Computed values

Q: What does rev-vdW-DF2 give for the reaction Al(N(CH3)2)3* → Al(N(CH3)2)2* + N(CH3)2* on Al-terminated Al3Ta(110)?
A: The transition-state Al–N bond length for the bond being broken is 2.97 angstrom, the magnitude of the imaginary vibrational wavenumber at the saddle point, slab kept rigid is 117 cm^-1 and the zero-point energy contribution to the forward activation barrier is -0.02 eV.

Task: estimate the rev-vdW-DF2 result for the reaction Al(Me-amd)* → Al* + Me-amd* on Al-terminated θ-CuAl2(001) precovered with 10.9 Al per nm² (1.46 nm² cell, Me-amd: N,N'-dimethylacetamidinate) (remark: the saddle has no imaginary mode on a rigid slab; the surface itself rearranges).
Answer: transition-state Al–N bond length for the bond being broken 2.90 angstrom, q_ads(TS), net Bader charge -0.97 e and zero-point energy contribution to the forward activation barrier -0.06 eV